According to PET-OMAD-S (machine-learned potential), monoclinic strontium peroxide (C2/c, #15) (under 2.5 GPa) has a directionally averaged lattice thermal conductivity κ_L at 300 K of 5.330 W/m-K and an average κ_L at 300 K (isotopically pure) of 5.341 W/m-K.
According to DFT-r2SCAN, Hg3Zn5S7Se (P3m1) (remark: doubtful) has a directionally averaged lattice thermal conductivity κ_L at 300 K of 1.229 W/m-K.